| formula | symmetry | theory | remark | average altermagnetic splitting ⟨ΔE⟩ from HSE06 [eV] |
|---|---|---|---|---|
| ZnMn2Cl6 | P42/mnm | a study of an altermagnet's splitting in HSE06 (with r²SCAN+U's k-mesh correction) | - | 0.105 |
| tetragonal Mg₄Mn₂HfO₈ | #139 | a study of an altermagnet's splitting in HSE06 (with r²SCAN+U's k-mesh correction) | from a coarse k-mesh | 0.061 |